DFT results

Task: estimate the HSE06 hybrid DFT result for Li8TiO6 (space group R-3).
Answer: calculated lowest direct bandgap 5.284 eV

Q: What does rSCAN give for SrCaTi2O6 (space group I-42m) (under biaxial strain of -1.5% in the (001) plane)?
A: The calculated lowest direct bandgap is 2.747 eV.

Q: What does GW (G0W0@PBE) give for zinc-blende CdTe (space group F-43m) ([111] axis strained uniaxially by +0.5%)?
A: The calculated lowest direct bandgap is 1.442 eV.
Experiment gives unstrained CdTe (F-43m) a band gap of 1.5 eV (bulk).

Q: What does GW (G0W0@PBE) give for CaMg2Bi2 (space group P-3m1) (ε = +3% along [0001], all other strain components zero)?
A: The calculated lowest direct bandgap is 1.008 eV.

Task: estimate the PBE0 result for ordered Sc0.75Ga0.25N (space group C2/m).
Answer: calculated lowest direct bandgap 3.092 eV

Task: estimate the PBE+D3(BJ) result for Y2Se2HI (space group Pmm2).
Answer: calculated lowest direct bandgap 0.382 eV

Q: What does HSE06+D3(BJ) give for ringwoodite (Mg2SiO4) (+5.4% shear deformation between [001] and [110])?
A: The calculated lowest direct bandgap is 6.450 eV.
As measured, unstrained Mg2SiO4 (forsterite, Pnma) has a band gap of 8.8 eV (298 K, approximate value).

Task: estimate the SCAN result for BaSrZrPbO6 (space group Pmmm).
Answer: calculated lowest direct bandgap 2.066 eV